We ran PBEsol ΔSCF on HSE06 geometries on a C atom (bonded to 3 Si at 1.78 to 1.79 Å; 2.1 Å from the defect's centre; 3.5 Å into the 4H-SiC from the interface) at a Si vacancy (charge -3; spin moment 1 μB; 5.3 Å into the 4H-SiC from the interface) in a stack of SiO2 on 4H-SiC(11-20) (remark: atoms' shifts narrowly missed their lab check; one small model of the interface; the mean of any spin-split line) and found that its C 1s CLS vs. the same atom with the defect absent is -2.88 eV.
We ran r²SCAN ΔSCF on r²SCAN+rVV10 geometries on a C atom (in CH3; bonded to 3 H, and to C of the surface) of reacted InMe3 (split into CH3In (on C and Si), CH3 (on Si) and CH3 (on C)) on clean (11-20) surface of the 4H polytype of SiC (coverage = 0.93/nm2) (remark: not checked against measurements; other products may be lower) and found that its C 1s core-level shift relative to C bonded to 3 H and In in gas-phase InMe3 is 0.58 eV, its initial-state C 1s chemical shift relative to C bonded to 3 H and In in gaseous trimethylindium (InMe3) is 1.97 eV and its ΔEFS(C 1s) relative to C bonded to 3 H and In in gaseous InMe3 is -1.39 eV.
When a C atom (bonded to H and 2 C; one of 6 alike) of gaseous benzene (C6H6) (gas phase, single molecule) is calculated with CCSD(T) with a fixed core hole on r²SCAN+rVV10 geometries, the EB(C 1s) − EB(C 1s of C bonded to 4 H in gas-phase CH4) is -0.48 eV.
We ran HSE06 ΔSCF on r²SCAN+rVV10 geometries on a C atom (in C4H10AlO4; bonded to H, O and 2 C) of the adsorbed product of the step O-AlMe(OiPr)* + O3 → O-Al(OiPr)(OOOMe)* (earlier: AlMe2(OiPr) monomer binds at O-H and loses Me as CH4) on surface-hydroxylated (0001) α-Al2O3 (areal density of bridging OH = 15.3 nm⁻²) (coverage = 0.73/nm2) (remark: not checked against measurements; the product may have lower forms) and found that its ΔEB(C 1s) relative to C bound to H, O and 2 C in the free Me2Al(OiPr) molecule is -1.74 eV.
We ran RPBE ΔSCF on r²SCAN+rVV10 geometries on a C atom (bonded to 3 H and C) of intact adsorbed Pt(MeCp)Me3 on pristine Co(0001) (coverage = 1.19/nm2) (remark: not checked against measurements; at best metastable, as a reacted form is lower) and found that its core-level C 1s binding-energy shift (relative to C bonded to 3 H and C in gaseous Pt(MeCp)Me3, after adding the adsorbate-free surface's work function) is -0.81 eV.
We ran PBEsol ΔSCF on r²SCAN+rVV10 geometries on a C atom (in C2H6Al; bonded to 3 H and Al; one of 2 alike) of reacted AlMe3 (split into C2H6Al (on O) and C2H6 (with CH3 from the slab, with no bond to the surface)) on OCH3-functionalized α-cristobalite SiO2(101) (4.9 groups/nm²) (coverage = 0.61/nm2) (remark: not checked against measurements; other products may be lower) and found that its ΔBE(C 1s) vs. C bonded to 3 H and Al in AlMe3(g) is -1.84 eV.
We ran r²SCAN ΔSCF on r²SCAN+rVV10 geometries on a C atom (bonded to H and 2 C, and to Mo of the surface; one of 2 alike) of intact adsorbed CpH on pristine Mo(110) (coverage = 0.89/nm2) (remark: not checked against measurements) and found that its core-level C 1s binding-energy shift (relative to C bonded to H and 2 C in gaseous CpH, C-C 1.35 to 1.46 Å, after adding the adsorbate-free surface's work function) is -1.25 eV, its initial-state part of the C 1s shift (relative to C bonded to H and 2 C in gaseous CpH, C-C 1.35 to 1.46 Å, after adding the adsorbate-free surface's work function) is 1.95 eV and its final-state (screening) part of the C 1s shift (relative to C bonded to H and 2 C in gaseous CpH, C-C 1.35 to 1.46 Å, after adding the adsorbate-free surface's work function) is -3.20 eV.
When a C atom (in C4H12N2Si; bonded to 3 H and N; one of 4 alike) of reacted SiH2(NMe2)2 (split into C4H12N2Si (on Ir) and 2 × H (on Ir)) on pristine Ir(111) (coverage = 0.98/nm2) is calculated with r²SCAN ΔSCF on r²SCAN+rVV10 geometries (remark: not checked against measurements; other products may be lower; the hole is probably overscreened in this small cell; a charge-transfer final state, so the main line may lie higher), the core-level C 1s binding-energy shift (relative to C bonded to 3 H and N in gaseous SiH2(NMe2)2, after adding the adsorbate-free surface's work function) is 0.01 eV and the final-state (screening) part of the C 1s shift (relative to C bonded to 3 H and N in gaseous SiH2(NMe2)2, after adding the adsorbate-free surface's work function) is -1.61 eV.